First-principles data

According to AMSET (r²SCAN's bands fitted to HSE06's, with spin-orbit coupling), ordered Cd0.75Zn0.25Te [No. 121] (temperature: 300, bands: hse06, carriers: electrons, doping: 19) has an AMSET-calculated electron mobility μ_e at room temperature of 608 cm² V⁻¹ s⁻¹, a μ_e (AMSET, 300 K, second-best axis) of 602 cm² V⁻¹ s⁻¹, a POP share of the total electron scattering rate at room temperature (pure crystal) of 97 %, a 1/τ_POP (electrons, pure crystal, 300 K) of 25.5 per ps, an electron mobility at n = 10¹⁹ cm⁻³ and 300 K (AMSET) of 553 cm² V⁻¹ s⁻¹ and an electrical conductivity at an electron concentration of 10¹⁹ cm⁻³ and 300 K (AMSET) of 887 S/cm.

At the AMSET in r²SCAN level, NaZn2ScO4 [R-3m] (temperature: 300, carriers: electrons, doping: 19) shows an AMSET-calculated electron mobility μ_e at room temperature of 145 cm² V⁻¹ s⁻¹ and an AMSET-predicted Seebeck coefficient α at room temperature for 10¹⁹ cm⁻³ electron doping of -138 μV K⁻¹.

According to AMSET in r²SCAN with spin-orbit coupling, Na3YIn2O6 [No. 12] (temperature: 300, carriers: electrons, doping: 19) has an AMSET-calculated electron mobility μ_e at room temperature of 110 cm² V⁻¹ s⁻¹, an AMSET-predicted Seebeck coefficient α at room temperature for 10¹⁹ cm⁻³ electron doping of -140 μV K⁻¹ and a peak n-type thermoelectric power factor S²σ at room temperature from AMSET of 3.3 μW/(cm K²).

According to AMSET, without screening, in r²SCAN with spin-orbit coupling, sulvanite-type Cu3VTe4 [P-43m] (temperature: 300, carriers: electrons, doping: 19) has an AMSET-calculated electron mobility μ_e at room temperature of 20 cm² V⁻¹ s⁻¹, an AMSET-predicted Seebeck coefficient α at room temperature for 10¹⁹ cm⁻³ electron doping of -546 μV K⁻¹ and a peak n-type thermoelectric power factor S²σ at room temperature from AMSET of 37.5 μW/(cm K²).

Experiment gives InGaO3 (amorphous) an electron mobility of 1 cm²/(V s) (film, 1e+18 carriers per cm³, Hall mobility, approximate, 50% Ga ion content). At the AMSET in r²SCAN level, InGaO3 [No. 160] (temperature: 300, carriers: electrons, doping: 19) shows an AMSET-calculated electron mobility μ_e at room temperature of 351 cm² V⁻¹ s⁻¹, an AMSET-predicted Seebeck coefficient α at room temperature for 10¹⁹ cm⁻³ electron doping of -106 μV K⁻¹ and a peak n-type thermoelectric power factor S²σ at room temperature from AMSET of 3.7 μW/(cm K²).

According to AMSET in r²SCAN with spin-orbit coupling, InGeSbO6 [No. 149] (temperature: 300, carriers: electrons, doping: 19) has an AMSET-calculated electron mobility μ_e at room temperature of 195 cm² V⁻¹ s⁻¹, an AMSET-predicted Seebeck coefficient α at room temperature for 10¹⁹ cm⁻³ electron doping of -112 μV K⁻¹ and a peak n-type thermoelectric power factor S²σ at room temperature from AMSET of 3.3 μW/(cm K²).

According to AMSET in r²SCAN, ZnCN2 [I-4m2] (temperature: 300, carriers: electrons, doping: 19) has an AMSET-calculated electron mobility μ_e at room temperature of 20 cm² V⁻¹ s⁻¹, an AMSET-predicted Seebeck coefficient α at room temperature for 10¹⁹ cm⁻³ electron doping of -235 μV K⁻¹ and a peak n-type thermoelectric power factor S²σ at room temperature from AMSET of 3.5 μW/(cm K²).